| Crystal | Symmetry | Functional | Result |
|---|---|---|---|
| YPt2Zn2 | I4/mmm, No. 139 | r2SCAN | interband contribution to ε_2 at 0.5 eV 50; interband contribution to ε_2 at 0.75 eV 45; interband contribution to ε_2 at 1 eV 50; interband contribution to ε_2 at 1.25 eV 26; interband contribution to ε_2 at 1.5 eV 14; interband contribution to ε_2 at 2 eV 14 |
| BaTa4O6 | P4/mmm, No. 123 | r2SCAN | interband contribution to ε_2 at 0.5 eV 3.4; interband contribution to ε_2 at 0.75 eV 5.0; interband contribution to ε_2 at 1 eV 2.9; interband contribution to ε_2 at 1.25 eV 4.9; interband contribution to ε_2 at 1.5 eV 7.7; interband contribution to ε_2 at 2 eV 9.2 |
| Sc2ZrAuN | P4/mmm, No. 123 | r2SCAN | interband contribution to ε_2 at 3 eV 7.4; interband contribution to ε_2 at 5 eV 8.9 |
| Hf2ZrSb | Cmcm, No. 63 | r2SCAN | interband contribution to ε_2 at 0.5 eV 29; interband contribution to ε_2 at 0.75 eV 24; interband contribution to ε_2 at 1 eV 25; interband contribution to ε_2 at 1.25 eV 27; interband contribution to ε_2 at 1.5 eV 30; interband contribution to ε_2 at 2 eV 23 |
| Y4PtAg3 | Pmm2, No. 25 | r2SCAN | interband contribution to ε_2 at 0.5 eV 70; interband contribution to ε_2 at 0.75 eV 54; interband contribution to ε_2 at 1 eV 39; interband contribution to ε_2 at 1.25 eV 29; interband contribution to ε_2 at 1.5 eV 20; interband contribution to ε_2 at 2 eV 9.1 |
| Rh4AuIn5 | P4/mmm, No. 123 | r2SCAN | interband contribution to ε_2 at 0.5 eV 45; interband contribution to ε_2 at 0.75 eV 35; interband contribution to ε_2 at 1 eV 29; interband contribution to ε_2 at 1.25 eV 22; interband contribution to ε_2 at 1.5 eV 17; interband contribution to ε_2 at 2 eV 15 |
| Mg5Ir | C2/m, No. 12 | r2SCAN | interband contribution to ε_2 at 3 eV 12; interband contribution to ε_2 at 5 eV 3.3 |
| Ca2Rh3As | R-3m, No. 166 | r2SCAN | interband contribution to ε_2 at 0.5 eV 77; interband contribution to ε_2 at 0.75 eV 42; interband contribution to ε_2 at 1 eV 28; interband contribution to ε_2 at 1.25 eV 32; interband contribution to ε_2 at 1.5 eV 27; interband contribution to ε_2 at 2 eV 19 |
| Heusler LuCu2In | Fm-3m | r2SCAN | interband contribution to ε_2 at 0.5 eV 20; interband contribution to ε_2 at 0.75 eV 13; interband contribution to ε_2 at 1 eV 21; interband contribution to ε_2 at 1.25 eV 26; interband contribution to ε_2 at 1.5 eV 23; interband contribution to ε_2 at 2 eV 17 |
| TiNbAlC | P-6m2 | r2SCAN | interband contribution to ε_2 at 3 eV 16; interband contribution to ε_2 at 5 eV 14 |
| Ba3Ga3Ge2 | Cmcm, No. 63 | r2SCAN | interband contribution to ε_2 at 0.5 eV 16; interband contribution to ε_2 at 0.75 eV 20; interband contribution to ε_2 at 1 eV 23; interband contribution to ε_2 at 1.25 eV 17; interband contribution to ε_2 at 1.5 eV 17; interband contribution to ε_2 at 2 eV 15 |
| LaPd2Zn4 | P42/mnm, No. 136 | r2SCAN | interband contribution to ε_2 at 0.5 eV 65; interband contribution to ε_2 at 0.75 eV 43; interband contribution to ε_2 at 1 eV 35; interband contribution to ε_2 at 1.25 eV 25; interband contribution to ε_2 at 1.5 eV 20; interband contribution to ε_2 at 2 eV 19 |
| Ag15InSn4 | P4/mmm, No. 123 | r2SCAN | interband contribution to ε_2 at 3 eV 8.4; interband contribution to ε_2 at 5 eV 4.3 |
| Ca2Ru2As2N | C2/m | r2SCAN | interband contribution to ε_2 at 3 eV 11; interband contribution to ε_2 at 5 eV 6.9 |
| Pt2Cu3Au3 | Immm, No. 71 | r2SCAN | interband contribution to ε_2 at 0.5 eV 74; interband contribution to ε_2 at 0.75 eV 36; interband contribution to ε_2 at 1 eV 26; interband contribution to ε_2 at 1.25 eV 24; interband contribution to ε_2 at 1.5 eV 21; interband contribution to ε_2 at 2 eV 16 |
| SrNi4As3 | P4/mmm, No. 123 | r2SCAN | interband contribution to ε_2 at 3 eV 6.5; interband contribution to ε_2 at 5 eV 7.2 |
| CsHgBr3 | Pm-3m, No. 221 | r2SCAN+rVV10 | interband contribution to ε_2 at 3 eV 2.2; interband contribution to ε_2 at 5 eV 1.7 |
| Sr3Rh4Sb4 | Immm, No. 71 | r2SCAN | interband contribution to ε_2 at 3 eV 7.6; interband contribution to ε_2 at 5 eV 6.1 |
| Tc5Si3 | I4/mcm, No. 140 | r2SCAN | interband contribution to ε_2 at 0.5 eV 113; interband contribution to ε_2 at 0.75 eV 66; interband contribution to ε_2 at 1 eV 44; interband contribution to ε_2 at 1.25 eV 37; interband contribution to ε_2 at 1.5 eV 29; interband contribution to ε_2 at 2 eV 24 |
| Li2MgSbS4 | Imma, No. 74 | r2SCAN | interband contribution to ε_2 at 0.5 eV 2.0; interband contribution to ε_2 at 0.75 eV 0.12; interband contribution to ε_2 at 1 eV 0.06; interband contribution to ε_2 at 1.25 eV 0.60; interband contribution to ε_2 at 1.5 eV 1.0; interband contribution to ε_2 at 2 eV 1.5 |
| YAgGa | P-62m, No. 189 | r2SCAN | interband contribution to ε_2 at 3 eV 12; interband contribution to ε_2 at 5 eV 7.6 |
| Y2AuO4 | I4/mmm, No. 139 | r2SCAN | interband contribution to ε_2 at 0.5 eV 0.00; interband contribution to ε_2 at 0.75 eV 0.00; interband contribution to ε_2 at 1 eV 0.00; interband contribution to ε_2 at 1.25 eV 0.00; interband contribution to ε_2 at 1.5 eV 0.00; interband contribution to ε_2 at 2 eV 0.03 |
| CaY5Zn6 | Cmmm, No. 65 | r2SCAN | interband contribution to ε_2 at 0.5 eV 36; interband contribution to ε_2 at 0.75 eV 19; interband contribution to ε_2 at 1 eV 13; interband contribution to ε_2 at 1.25 eV 13; interband contribution to ε_2 at 1.5 eV 16; interband contribution to ε_2 at 2 eV 17 |
| Ba2BiSb | Amm2 | r2SCAN+rVV10 | interband contribution to ε_2 at 3 eV 12; interband contribution to ε_2 at 5 eV 6.5 |
| Sr4CuIn3 | Pmm2, No. 25 | r2SCAN | interband contribution to ε_2 at 3 eV 6.8; interband contribution to ε_2 at 5 eV 4.0 |
| YZrZn10 | Pmmm, No. 47 | r2SCAN | interband contribution to ε_2 at 3 eV 19; interband contribution to ε_2 at 5 eV 9.9 |
| SrEu2SbBr3 | P4/mmm, No. 123 | r2SCAN+rVV10 | interband contribution to ε_2 at 0.5 eV 3.8; interband contribution to ε_2 at 0.75 eV 2.9; interband contribution to ε_2 at 1 eV 1.9; interband contribution to ε_2 at 1.25 eV 1.3; interband contribution to ε_2 at 1.5 eV 1.0; interband contribution to ε_2 at 2 eV 2.5 |
| MgCu5Zn2 | P4/mmm, No. 123 | r2SCAN | interband contribution to ε_2 at 0.5 eV 36; interband contribution to ε_2 at 0.75 eV 11; interband contribution to ε_2 at 1 eV 4.7; interband contribution to ε_2 at 1.25 eV 2.6; interband contribution to ε_2 at 1.5 eV 1.7; interband contribution to ε_2 at 2 eV 1.4 |
| Zr4NiGa | I422, No. 97 | r2SCAN | interband contribution to ε_2 at 0.5 eV 144; interband contribution to ε_2 at 0.75 eV 73; interband contribution to ε_2 at 1 eV 46; interband contribution to ε_2 at 1.25 eV 39; interband contribution to ε_2 at 1.5 eV 27; interband contribution to ε_2 at 2 eV 17 |
| PdPtSb | P4/nmm, No. 129 | r2SCAN | interband contribution to ε_2 at 0.5 eV 36; interband contribution to ε_2 at 0.75 eV 29; interband contribution to ε_2 at 1 eV 33; interband contribution to ε_2 at 1.25 eV 31; interband contribution to ε_2 at 1.5 eV 22; interband contribution to ε_2 at 2 eV 17 |
| Sr3Ni2 | Cmmm, No. 65 | r2SCAN | interband contribution to ε_2 at 3 eV 6.6; interband contribution to ε_2 at 5 eV 1.9 |
| YMg2Zn2 | I4/mmm, No. 139 | r2SCAN | interband contribution to ε_2 at 0.5 eV 53; interband contribution to ε_2 at 0.75 eV 28; interband contribution to ε_2 at 1 eV 13; interband contribution to ε_2 at 1.25 eV 13; interband contribution to ε_2 at 1.5 eV 20; interband contribution to ε_2 at 2 eV 13 |